Ga2AlN2As (space group #156) / DFT (r2SCAN) / ρ(300 K) 37.5 uOhm cm
LuOH (space group #166) / DFT (r2SCAN) / lowest zone-centre optic mode frequency (negative when imaginary) 95.77 1/cm / average electronic part of the relative permittivity 4.573 / directionally averaged long-wavelength refractive index 2.138 / n_e − n_o -0.068